First-principles data

orthorhombic AsCs2NO6 (Pmm2, #25) by SevenNet-l3i5 (machine-learned potential) → energy of formation -1.13 eV/atom
rhombohedral Al9LaSr2 (R-3m, #166) by PET-OMat-S (machine-learned potential) → energy of formation -0.29 eV/atom